crystal & symmetry & system & method & remark & result \\
\hline
monoclinic C$_{4}$H$_{4}$I$_{2}$ZnN$_{2}$ & C2/c, no. 15 & - & rVV10 & - & crystal density 3.396 g/cm3; ⟨d$_{NN}$⟩ 1.489 Å; length of lattice vector a 10.94 Å; cell length b 13.11 Å; c lattice constant 7.326 Å; conventional unit-cell parameter β 132.0 deg \\
SnGe4Pb7 & P3m1 & - & r²SCAN & - & crystal density 9.002 g/cm3; ⟨d$_{NN}$⟩ 2.921 Å; length of lattice vector a 3.455 Å; c lattice constant 33.18 Å; average nearest-neighbor distance at the 4-coordinate Pb site 3.332 Å \\
tetragonal NbW & P4/nmm, no. 129 & - & r²SCAN & - & crystal density 13.66 g/cm3; ⟨d$_{NN}$⟩ 2.776 Å \\
rhombohedral Rb$_{2}$KIn$_{3}$Sb$_{2}$ & R$\bar{3}$m, no. 166 & - & r²SCAN & - & crystal density 4.692 g/cm3; ⟨d$_{NN}$⟩ 3.338 Å; length of lattice vector a 6.149 Å; c lattice constant 25.87 Å; average nearest-neighbor distance at the 2-coordinate In site 3.075 Å \\
Mg4S2SeTe & I-42m & - & r²SCAN & - & crystal density 2.945 g/cm3; ⟨d$_{NN}$⟩ 2.528 Å; length of lattice vector a 5.941 Å; c lattice constant 11.76 Å; average nearest-neighbor distance at the 4-coordinate Mg site 2.568 Å \\
hexagonal NiCrSb$_{2}$ & P6$_{3}$/mmc, no. 194 & - & r²SCAN & not the ground state & crystal density 7.401 g/cm3; ⟨d$_{NN}$⟩ 2.662 Å; length of lattice vector a 3.982 Å; c lattice constant 11.57 Å; average nearest-neighbor distance at the 8-coordinate Cr site 2.858 Å \\
triclinic C$_{30}$H$_{36}$Br$_{2}$N$_{2}$O$_{4}$ & P$\bar{1}$, no. 2 & pressure: 1.5 GPa & r²SCAN+D3(BJ) & - & crystal density 1.754 g/cm3; ⟨d$_{NN}$⟩ 1.167 Å; minimum distance from Br to its nearest neighbors 1.884 Å; largest Br–ligand distance in the first coordination shell 1.884 Å; ΔV/V -9.943 % \\
MoAu5 & Cmmm & - & r²SCAN & not the ground state & crystal density 16.98 g/cm3; length of lattice vector a 4.289 Å; average nearest-neighbor distance at the 12-coordinate Au site 2.925 Å \\